PET-OMat-S (machine-learned potential) predicts that TiCoCuZn in F-43m (remark: without LO-TO splitting) has a highest-frequency Γ mode without LO–TO splitting of 250 1/cm.